| Formula | Symmetry | System | lab value | Theory | Surface energy [J/m²] |
|---|---|---|---|---|---|
| 6H-GaP | P63mc | (11-21) surface | GaP (F-43m): surface energy 2 J/m² (single crystal, (111) face, indentation bend fracture) | r2SCAN meta-GGA | 0.99 |
| Hf$_{4}$Ta$_{8}$Sb$_{3}$As(001) surface | Cm | - | - | r2SCAN meta-GGA | 1.26 |